We ran r2SCAN+rVV10 with HSE06 band edges on a tetragonal Si3Ge(112) [diamond structure (110)]/cubic Ge(110) heterostructure (remark: not checked against measurements) and found that its valence-band edge of Si3Ge above that of Ge is -0.67 eV and its conduction-band edge of Si3Ge above that of Ge is -0.52 eV.

We ran r2SCAN+rVV10 with HSE06 band edges on a cubic TlBr(110)/cubic Gd2O3(110) heterostructure (remark: 4f levels left out) and found that its valence-band edge of TlBr above that of Gd2O3 is 1.41 eV and its conduction-band edge of TlBr above that of Gd2O3 is -2.13 eV.

We ran r2SCAN+rVV10 with HSE06 band edges on a rhombohedral MgTiO3(10-14)/monoclinic HgCdO2(010) heterostructure and found that its valence-band edge of MgTiO3 above that of HgCdO2 is -1.07 eV and its conduction-band edge of MgTiO3 above that of HgCdO2 is 2.35 eV.

When an orthorhombic InBr(010)/orthorhombic SrGd2O4(001) heterostructure is calculated with r2SCAN+rVV10 with HSE06 band edges (remark: 4f levels left out), the valence-band edge of InBr above that of SrGd2O4 is 2.06 eV and the conduction-band edge of InBr above that of SrGd2O4 is -1.72 eV.

When an orthorhombic RuAs2(010)/orthorhombic MgB4(001) heterostructure is calculated with r2SCAN+rVV10 with HSE06 band edges, the valence-band edge of RuAs2 above that of MgB4 is -1.28 eV and the conduction-band edge of RuAs2 above that of MgB4 is -0.96 eV.

When a cubic Ge(100)/cubic CsH(100) heterostructure is calculated with r2SCAN+rVV10 with HSE06 band edges, the valence-band edge of Ge above that of CsH is 1.95 eV and the conduction-band edge of Ge above that of CsH is -0.60 eV.

We ran r2SCAN+rVV10 with HSE06 band edges on a hexagonal AlN(10-10)/rhombohedral B6P(0001) heterostructure and found that its valence-band edge of AlN above that of B6P is -1.36 eV and its conduction-band edge of AlN above that of B6P is 1.08 eV.

We ran HSE06 on P-4m2 AlGaAs2(100) [zincblende (110)] on F-43m ZnSe(110) (remark: not checked against measurements) and found that its valence-band edge of AlGaAs2 above that of ZnSe is 0.94 eV and its conduction-band edge of AlGaAs2 above that of ZnSe is 0.36 eV.

When F-43m CdSe(110) on P-4m2 AlInAs2(100) [zincblende (110)], fit 3 is calculated with r2SCAN+rVV10 (remark: this method missed its lab check), the valence-band edge of CdSe above that of AlInAs2 is -0.67 eV and the conduction-band edge of CdSe above that of AlInAs2 is -0.88 eV.

We ran r2SCAN+rVV10 with HSE06 band edges on a cubic SiGe(110)/rhombohedral CaSnO3(10-14) heterostructure and found that its valence-band edge of SiGe above that of CaSnO3 is 3.85 eV and its conduction-band edge of SiGe above that of CaSnO3 is 0.05 eV.

We ran r2SCAN+rVV10 with HSE06 band edges on a tetragonal InGaP2(100) [zincblende (110)]/cubic Tl2PtCl6(110) heterostructure and found that its valence-band edge of InGaP2 above that of Tl2PtCl6 is 1.10 eV and its conduction-band edge of InGaP2 above that of Tl2PtCl6 is 0.32 eV.

When an orthorhombic Sr2In2O5(100)/cubic AlAs(110) heterostructure is calculated with r2SCAN+rVV10 with HSE06 band edges, the valence-band edge of Sr2In2O5 above that of AlAs is -1.39 eV and the conduction-band edge of Sr2In2O5 above that of AlAs is -1.07 eV.

When Fm-3m Rb2O(110) on P42/m PdS(110) is calculated with r2SCAN+rVV10 with HSE06 band edges, the valence-band edge of Rb2O above that of PdS is 0.43 eV and the conduction-band edge of Rb2O above that of PdS is 2.30 eV.

We ran r2SCAN+rVV10 with HSE06 band edges on a monoclinic SrSiO3(11-1)/cubic NdN(100) heterostructure (remark: 4f levels left out) and found that its valence-band edge of SrSiO3 above that of NdN is -4.29 eV and its conduction-band edge of SrSiO3 above that of NdN is 1.67 eV.

When a monoclinic La2SiO5(010)/tetragonal CuBS2(110) heterostructure is calculated with r2SCAN+rVV10 with HSE06 band edges, the valence-band edge of La2SiO5 above that of CuBS2 is -1.68 eV and the conduction-band edge of La2SiO5 above that of CuBS2 is 1.82 eV.

When a rhombohedral B(01-12)/tetragonal Ba2ZrS4(001) heterostructure is calculated with r2SCAN+rVV10 with HSE06 band edges, the valence-band edge of B above that of Ba2ZrS4 is 1.67 eV and the conduction-band edge of B above that of Ba2ZrS4 is 2.36 eV.

We ran r2SCAN+rVV10 with HSE06 band edges on a cubic SrTiO3(110)/monoclinic Ca3WO6(010) heterostructure and found that its valence-band edge of SrTiO3 above that of Ca3WO6 is 0.57 eV and its conduction-band edge of SrTiO3 above that of Ca3WO6 is -0.72 eV.

When a trigonal AgScSe2(0001)/cubic BAs(111)B heterostructure is calculated with r2SCAN+rVV10 with HSE06 band edges, the valence-band edge of AgScSe2 above that of BAs is -0.38 eV and the conduction-band edge of AgScSe2 above that of BAs is -0.78 eV.

We ran r2SCAN+rVV10 with HSE06 band edges on a cubic SrS(100)/orthorhombic Sr3P4(010) heterostructure and found that its valence-band edge of SrS above that of Sr3P4 is -1.34 eV and its conduction-band edge of SrS above that of Sr3P4 is 0.57 eV.

When a cubic CuBr(110)/tetragonal AlGaAs2(100) [zincblende (110)] heterostructure, coincidence cell 3 is calculated with r2SCAN+rVV10 with HSE06 band edges (remark: this method missed its lab check), the valence-band edge of CuBr above that of AlGaAs2 is -0.63 eV and the conduction-band edge of CuBr above that of AlGaAs2 is -0.19 eV.

We ran r2SCAN+rVV10 with HSE06 band edges on a tetragonal PdS(001)/SiC(110) [F-43m] heterostructure and found that its valence-band edge of PdS above that of SiC is 0.44 eV and its conduction-band edge of PdS above that of SiC is -0.91 eV.

When a hexagonal CaP(10-10)/tetragonal HfSiO4(101) heterostructure is calculated with r2SCAN+rVV10 with HSE06 band edges, the valence-band edge of CaP above that of HfSiO4 is 4.43 eV and the conduction-band edge of CaP above that of HfSiO4 is -1.84 eV.

When a monoclinic LaNbO4(22-1)/orthorhombic YF3(101) heterostructure is calculated with r2SCAN+rVV10 with HSE06 band edges, the valence-band edge of LaNbO4 above that of YF3 is 2.94 eV and the conduction-band edge of LaNbO4 above that of YF3 is -2.11 eV.

We ran r2SCAN+rVV10 with HSE06 band edges on a tetragonal TeO2(110)/tetragonal RuIn3(100) heterostructure and found that its valence-band edge of TeO2 above that of RuIn3 is -2.52 eV and its conduction-band edge of TeO2 above that of RuIn3 is 1.05 eV.